Crystal & Space group & System & observed & Functional & Result \\
\hline
SnGeO3 & R-3 & - & - & r2SCANh & median ħω of optical transitions 8.205 eV \\
Mg₁₄ZnGa & P6̄m2, hexagonal & neutral antisite zinc on the magnesium sublattice (next to 1 Ga, 10 Mg and 1 Zn), 48-atom host supercell & - & r²SCAN & average outward displacement of the defect's nearest neighbors -0.053 Å; displacement d_max of the most displaced host atom 0.126 Å \\
SrMg₂Y (110) surface & P4/mmm, tetragonal & thickness t = 8.4 Å & - & GGA-PBEsol & density of states within about 0.2 eV of the Fermi energy 1.468 states/eV per atom \\
Cd5S2Se3 & I-4m2 & (100) surface, 6.3 Å film & - & HSE & E_vac − E_VBM 6.19 eV \\
Lu₅Si₃ & P6₃/mcm, hexagonal & neutral lutetium vacancy (8-fold site), 32-atom host supercell & - & HSE & density of states within about 0.4 eV of the Fermi energy 0.313 states/eV per atom \\
rutile-type molybdenum dioxide (110) surface & - & thickness t = 13.9 Å & MoO2 (P21/c): work function 5.9 eV (photoemission spectroscopy) & SCAN+rVV10 & WF 5.71 eV \\
ordered AlP₀.₂₅As₀.₅Sb₀.₂₅ & I4̄2m, tetragonal & - & - & SG4 & electron band mass 0.23 m_0 \\
Cs₂AgAuTe₂ (112̄0) surface & P6̄m2, hexagonal & thickness t = 7.1 Å & - & HSE & E_vac − E_VBM 4.61 eV \\
YFePdSi2 & I-4m2 & (100) surface, 11.8 Å film & - & GGA-PBEsol & density of states within about 0.2 eV of the Fermi energy 0.680 states/eV per atom; spin polarisation in the vicinity of the Fermi level -6.19 %; maximum spin magnetic moment on a single atom 1.501 μB \\
Hf3Cu6Ga5 & C2/m & neutral Ga vacancy (5-fold site), 28-atom cell & - & HSE & density of states within about 0.4 eV of the Fermi energy 0.342 states/eV per atom \\
Pd₁₂Ag₃Ga & P4/mmm, tetragonal & platinum on the silver site (site 1 of 2), 1-in-6 replacement & - & r²SCAN & lattice constant a 3.959 Å; lattice parameter c 15.55 Å; mean dopant-site bond length (CN = 12) 2.779 Å; relative change in mean atomic volume -0.396 % \\
HgSrO₂ & R3̄m, rhombohedral & - & - & HSE & lattice constant a 3.853 Å; lattice parameter c 19.02 Å; crystallographic density D_x 6.523 g cm⁻³; mean nearest-neighbour (NN) spacing 2.100 Å; mean bond length at the Sr site for 6-fold coordination 2.535 Å \\